Computed values

When Ni2SSe3 in C2/m is calculated with MS0 (remark: doubtful: it includes the strain energy of another functional's geometry), the heat of formation is -0.3 eV per atom. When rhombohedral GaGeSb in R-3m is calculated with r²SCAN, the heat of formation is -0.1 eV per atom. When orthorhombic SrAuP in Immm is calculated with r2SCAN+SOC (remark: doubtful: it includes the strain energy of another functional's geometry), the heat of formation is -1.0 eV per atom. We ran PET-OMat-S (machine-learned potential) on cubic Sc3VIr12 in Im-3m and found that its heat of formation is -0.6 eV per atom. We ran PBEsol on monoclinic Ni6CuAgSnPb11 in Pm and found that its heat of formation is 0.1 eV per atom. When tetragonal Sr4YTe5 in I4/m is calculated with PET-OMAD-S (machine-learned potential), the heat of formation is -1.6 eV per atom. When Zr2TiN in Immm is calculated with PET-OMAD-S (machine-learned potential), the heat of formation is -1.0 eV per atom. When orthorhombic TaRhGe in Pnma is calculated with WC (remark: doubtful: it includes the strain energy of another functional's geometry), the heat of formation is -0.5 eV per atom. We ran r²SCAN on hexagonal V4AuAlC2 in P-6m2 and found that its heat of formation is -0.5 eV per atom. When tetragonal SrPd4Si2 in P42/mnm is calculated with HSE06 (remark: doubtful: it includes the strain energy of another functional's geometry), the heat of formation is -0.8 eV per atom. We ran TM on RuCo2Ni3Al6 in Pmm2 (remark: doubtful: it includes the strain energy of another functional's geometry) and found that its heat of formation is -0.6 eV per atom. When Sr2WO5 in C2 is calculated with WC (remark: doubtful: it includes the strain energy of another functional's geometry), the heat of formation is -2.7 eV per atom. We ran LDA on Ga3Al2PAs4 in Cm (remark: doubtful: it includes the strain energy of another functional's geometry) and found that its heat of formation is -0.4 eV per atom. We ran PET-OMat-S (machine-learned potential) on orthorhombic Hf4Ti2SiGe3 in Amm2 and found that its heat of formation is -0.7 eV per atom. When tetragonal YRu2Ge2 in I4/mmm is calculated with PBEsol, the heat of formation is -0.7 eV per atom. We ran PBEsol on hexagonal Hf6AuAs2 in P-62m and found that its heat of formation is -0.7 eV per atom. We ran N12 on orthorhombic Ta2RuCo5 in Cmmm and found that its heat of formation is -0.3 eV per atom. When orthorhombic SrCaMg4As2P2 in Cmmm is calculated with MACE-MPA-0 (machine-learned potential), the heat of formation is -0.8 eV per atom. When Pd3AgCu2Au2In4 in P3m1 is calculated with SevenNet-0 (machine-learned potential), the heat of formation is -0.2 eV per atom. We ran HSE06 on RbK2SnSb3 in Cm (remark: doubtful: it includes the strain energy of another functional's geometry) and found that its heat of formation is -0.4 eV per atom. When tetragonal Rb2CuAuBr6 in I4/mmm is calculated with r²SCAN, the heat of formation is -1.2 eV per atom. We ran r²SCAN on orthorhombic Ag2ZnGeSe3Te in Amm2 and found that its heat of formation is -0.3 eV per atom. When LaPd6Te2 in I4mm is calculated with r²SCAN, the heat of formation is -0.5 eV per atom. When ZrTi5 in P-62m is calculated with BEEF-vdW (remark: doubtful: it includes the strain energy of another functional's geometry), the heat of formation is 0.0 eV per atom. When orthorhombic KO (dipotassium peroxide) in Cmce is calculated with PBEsol, the heat of formation is -1.1 eV per atom. Experimentally, KO (Cmce) has a formation enthalpy of -494.1 kJ/mol for K2O2 (298.15 K). We ran HSE06 on rhombohedral RbLi2SbBr6 in R-3 (remark: doubtful: it includes the strain energy of another functional's geometry) and found that its heat of formation is -1.4 eV per atom. We ran LDA on monoclinic Y2Pd2Cu3 in C2/m (remark: doubtful: it includes the strain energy of another functional's geometry) and found that its heat of formation is -0.5 eV per atom. We ran MS-B86bl on a sheet of V3S2 in I4/mmm (1 layer) (remark: doubtful: it includes the strain energy of another functional's geometry) and found that its heat of formation is -0.7 eV per atom. When orthorhombic Cs2ZnSi in Cmcm is calculated with r2SCAN+SOC (remark: doubtful: it includes the strain energy of another functional's geometry), the heat of formation is -0.1 eV per atom. We ran PET-OMat-S (machine-learned potential) on HgSb2SeSCl2 in Cm (remark: doubtful: it relaxed to a cell whose proportions differ from the given one's by over 8%) and found that its heat of formation is -0.5 eV per atom. When a nanosheet of rhombohedral PbBi2S4 in R-3m (1 layer) is calculated with r2SCAN+rVV10, the heat of formation is -0.5 eV per atom. We ran LDA on rhombohedral CsClF6 in R-3 and found that its heat of formation is -1.6 eV per atom.